First-principles data

With HSE06 on r2SCAN geometries, we obtain for an H atom (neighbours Zn at 1.70 Å (which has 3 O), Zn at 1.71 Å (3 O); nearest O at 2.73 and 2.79 Å) at an O vacancy holding one H (charge 0; as H on metal; the missing O was bonded to 4 Zn; nearest metals Zn at 2.0 Å, Zn at 2.0 Å, Zn at 2.0 Å, Zn at 2.2 Å and Zn at 3.2 Å) in amorphous multicomponent oxide with In, Ga and Zn cations in a mole ratio of 1:3:6 (remark: a learned potential made the glass; it may ionize in a larger cell; this form is never the stable one in HSE06) a l = 0 component of the spin population in the atom's PAW augmentation sphere of 0.026 electrons. Calculations on SiH3-covered Si-terminated IrSi(011) (cell axes b < a < c) (lateral cell area: 1.57 nm²) with rev-vdW-DF2 (remark: not checked against measurements; at best metastable in rev-vdW-DF2) yield an E_f per adsorbate at 0.6 nm⁻² (average, referenced to SiH4(g) and H2(g)) of -1.43 eV, an E_f per adsorbate at 5.7 nm⁻² (average, referenced to SiH4(g) and H2(g)) of -1.11 eV and an E_f per adsorbate at 6.4 nm⁻² (average, referenced to SiH4(g) and H2(g)) of -1.01 eV.